Computed values

In₄AsP₃ [I4̄2m, #121] by r²SCAN+rVV10 -> volume per atom 26.1 A^3/atom